Computed values

r2SCAN+rVV10 run on amorphous Si3N4 film surface with NH2 and NH site densities of 4.3 and 4.3 nm⁻², respectively, reaction MoOF4 → MoOF3* + F* at a full inhibitor layer of acetylacetone (enol) (bound by Hacac + NH2* → C5H7O2* + NH3; 3.4 per nm²), less one molecule per cell,, lateral cell area: 1.16 nm² (remark: an unconfirmed saddle; one patch of a glass that a learned potential made; other bonds change too; the slab has a lower form) finished: F–Si distance between the reacting atoms in the transition state = 1.68 Å, Si–N distance between the reacting atoms in the transition state = 2.48 Å, Mo–N distance between the reacting atoms in the transition state = 2.12 Å